Relaxed structures from a DFT study of the gas-phase abstraction IrH(PF3)4 + CH3 → Ir(PF3)4 + CH4

They can include metastable forms and fragments. Learned potentials proposed many of the starting structures.

A free molecule (12 F, 1 H, 1 Ir and 4 P atoms, singlet), relaxed in ωB97X-D3(BJ):
18
pbc="F F F"
Ir 0.099 -0.213 -0.177
F -2.687 -1.287 1.154
P -1.528 -1.661 0.174
F -2.394 -2.146 -1.03
F -1.187 -3.071 0.749
F -0.846 1.069 2.677
P -0.66 1.386 1.167
F 0.158 2.701 1.3
F -2.057 2.004 0.881
F -0.4 2.453 -2.002
P 0.077 0.965 -2.043
F -0.79 0.479 -3.245
F 1.406 1.172 -2.833
F 2.356 -1.926 1.456
P 2.032 -0.53 0.838
F 2.407 0.356 2.07
F 3.355 -0.365 0.026
H 0.657 -1.387 -1.164

A free molecule (12 F, 1 Ir and 4 P atoms, doublet), relaxed in ωB97X-D3(BJ):
17
pbc="F F F"
Ir -0.01 0.078 0.029
F 1.849 0.126 2.743
P 0.529 0.647 2.094
F -0.442 0.305 3.266
F 0.724 2.166 2.396
F -2.201 0.417 -2.381
P -0.89 1.002 -1.768
F -1.339 2.493 -1.674
F -0.055 1.106 -3.084
F 3.056 -0.996 0.121
P 2.005 -0.281 -0.78
F 2.907 0.894 -1.277
F 2.127 -1.183 -2.047
F -2.014 -2.379 -0.601
P -1.649 -1.316 0.481
F -1.499 -2.269 1.707
F -3.097 -0.811 0.774

The reactants' complex (1 C, 12 F, 4 H, 1 Ir and 4 P atoms, doublet), relaxed in ωB97X-D3(BJ):
22
pbc="F F F"
Ir -0.151 0.522 0.048
F -2.818 0.025 1.884
P -1.895 -0.603 0.79
F -3.003 -1.047 -0.216
F -1.671 -1.998 1.456
F -0.238 2.189 2.86
P -0.393 2.331 1.319
F 0.562 3.537 1.097
F -1.747 3.095 1.29
F -0.492 3.07 -1.976
P -0.289 1.521 -1.912
F -1.417 1.102 -2.906
F 0.902 1.406 -2.914
F 1.997 -1.383 1.626
P 1.842 -0.083 0.772
F 2.655 0.881 1.697
F 2.957 -0.403 -0.271
H 0.025 -0.807 -0.88
C 0.79 -3.326 -0.94
H 0.009 -3.509 -1.681
H 0.58 -3.473 0.122
H 1.794 -3.045 -1.264
